DFT results

Compound  Space group  System  Functional  Remark  Result
TaNb3Se8  P2/m  ε_biax = +1.5% in the (100) plane, all other strains zero  SevenNet-l3i5 (machine-learned potential)  -  energy relative to the unstrained structure 5.194 meV per atom; half-trace of the in-plane stress tensor (compression negative) 2.356 GPa
LaBN2  P-1  +3% biaxial strain in the (010) plane, other dimensions held  MACE-MPA-0 (machine-learned potential)  -  energy relative to the unstrained structure 20.71 meV per atom; half-trace of the in-plane stress tensor (compression negative) 7.976 GPa
La3NbO7  Cmcm  (001) in-plane biaxial strain of -3.6%  PET-OMat-S (machine-learned potential)  -  energy relative to the unstrained structure 30.07 meV per atom; half-trace of the in-plane stress tensor (compression negative) -9.173 GPa
orthorhombic PbHfO3  Pbam  +1% uniaxial strain parallel to [010]  PBE  -  energy relative to the unstrained structure 0.842 meV per atom; longitudinal stress in uniaxial tension (+) or compression (−) 2.054 GPa
wurtzite ZnSe  P63mc  -1.5% biaxial strain in the (0001) plane  PET-MAD-S 1.6 (machine-learned potential)  -  energy relative to the unstrained structure 4.084 meV per atom; half-trace of the in-plane stress tensor (compression negative) -1.961 GPa
NaCl-type CdS  -  (001) in-plane biaxial strain of +1.5%  MACE-MPA-0 (machine-learned potential)  -  energy relative to the unstrained structure 3.225 meV per atom; half-trace of the in-plane stress tensor (compression negative) 1.587 GPa
Na2Cu4S3  C2/m  (010) in-plane biaxial strain of -2.4%  PBEsol  -  energy relative to the unstrained structure 6.032 meV per atom; half-trace of the in-plane stress tensor (compression negative) -2.625 GPa
CuAu-I ordered InGaAs2  P-4m2  (001) in-plane biaxial strain of +1.5%  revPBE  -  energy relative to the unstrained structure 2.828 meV per atom; half-trace of the in-plane stress tensor (compression negative) 1.146 GPa
cubic GaSb  -  +3% uniaxial strain parallel to [001]  PBE+D3(BJ)  -  energy relative to the unstrained structure 4.490 meV per atom; longitudinal stress in uniaxial tension (+) or compression (−) 1.745 GPa
Ba2FeNbO6  P4/mmm  +3% uniaxial strain parallel to [100]  CHGNet 0.3.0 (machine-learned potential)  not the ground state  energy relative to the unstrained structure 6.920 meV per atom; longitudinal stress in uniaxial tension (+) or compression (−) 5.210 GPa
vacancy-ordered double perovskite K2TiCl6  -  -0.8% uniaxial strain parallel to [110]  PET-OMAD-S (machine-learned potential)  -  energy relative to the unstrained structure 0.106 meV per atom; longitudinal stress in uniaxial tension (+) or compression (−) -0.177 GPa
Ga6P5As  P3m1  [0001]–[1-100] shear strain: +2.25%  GFN1-xTB (tight binding)  -  energy relative to the unstrained structure 1.105 meV per atom; shear stress τ 0.695 GPa
Al2AsSb  R3m  (0001) in-plane biaxial strain of -1.5%  MACE-MPA-0 (machine-learned potential)  -  energy relative to the unstrained structure 4.462 meV per atom; half-trace of the in-plane stress tensor (compression negative) -1.845 GPa
SnGeSe2  R-3m  [11-20]–[1-100] shear strain: +3.6%  rev-vdW-DF2  -  energy relative to the unstrained structure 3.812 meV per atom; shear stress τ 1.316 GPa
O3-NaScO2  R-3m  (0001) in-plane biaxial strain of +3%  rSCAN  -  energy relative to the unstrained structure 20.73 meV per atom; half-trace of the in-plane stress tensor (compression negative) 9.260 GPa
Pd2TeSeS2  -  sheet, +2% biaxial strain in its plane  PET-OMat-S (machine-learned potential)  -  energy relative to the unstrained structure 7.546 meV per atom; average in-plane stress (tensile positive) 1.068 N/m
wurtzite AlAs  P6_3mc  (10-10) in-plane biaxial strain of +3.6%  PET-OMat-S (machine-learned potential)  -  energy relative to the unstrained structure 25.89 meV per atom; half-trace of the in-plane stress tensor (compression negative) 4.590 GPa
InGaN2  P3m1  (11-20) in-plane biaxial strain of +1.5%  PBEsol  -  energy relative to the unstrained structure 5.261 meV per atom; half-trace of the in-plane stress tensor (compression negative) 4.295 GPa
CdSn2O5  Cmcm  (001) in-plane biaxial strain of -3%  PBE  -  energy relative to the unstrained structure 21.03 meV per atom; half-trace of the in-plane stress tensor (compression negative) -7.406 GPa
β-tin Si  I4_1/amd  +2.4% uniaxial strain parallel to [110]  r2SCAN  doubtful  energy relative to the unstrained structure 5.189 meV per atom
AlB2-type HfB2  P6/mmm  +3% uniaxial strain along [0001]  PET-OMat-S (machine-learned potential)  -  energy relative to the unstrained structure 10.04 meV per atom; longitudinal stress in uniaxial tension (+) or compression (−) 10.72 GPa
Li2CoRhO4  C2/m  -1.5% biaxial strain in the (100) plane  SCAN  doubtful: it includes the strain energy of another functional's geometry  energy relative to the unstrained structure -3.123 meV per atom
Cd5ZnO6  P-3m1  +4.5% biaxial strain in the (0001) plane, other dimensions held  CHGNet 0.3.0 (machine-learned potential)  -  energy relative to the unstrained structure 39.83 meV per atom; half-trace of the in-plane stress tensor (compression negative) 10.45 GPa
WMo3O12  -  sheet, +2% biaxial strain in its plane  PET-MAD-S 1.6 (machine-learned potential)  -  energy relative to the unstrained structure 6.579 meV per atom; average in-plane stress (tensile positive) 2.874 N/m